Simulation summary

harmonic transition-state theory on RPBE//rev-vdW-DF2 gives the surface reaction CH₃C(O)CHC(CH₂)O_ads → CH₃C(O)CHCCH₂_ads + O_ads on single-crystal Mo(321) a base-10 logarithm of the forward reaction rate constant in s⁻¹ at 200 °C of 9.5, a base-10 logarithm of the forward reaction rate constant in s⁻¹ at 300 °C of 10.3, a base-10 logarithm of the forward reaction rate constant in s⁻¹ at 400 °C of 10.8 and a log10 of the site-normalized backward rate constant in s⁻¹ at unit coverages, 300 °C of -0.9.
harmonic transition-state theory on r²SCAN+rVV10//rev-vdW-DF2 predicts that the reaction SiH(CH3)3* → SiH(CH3)2* + CH3* on Ru(0001) (remark: the same calculation in rev-vdW-DF2 missed its lab check on barriers; it probably has a faster way to split) has a base-10 logarithm of the forward reaction rate constant in s⁻¹ at 200 °C of 5.3, a base-10 logarithm of the forward reaction rate constant in s⁻¹ at 300 °C of 6.1, a base-10 logarithm of the forward reaction rate constant in s⁻¹ at 400 °C of 6.7, a log10 of the site-normalized backward rate constant in s⁻¹ at unit coverages, 300 °C of -11.8 and a log10 of the reaction probability per incident gas molecule at 300 °C of -4.4.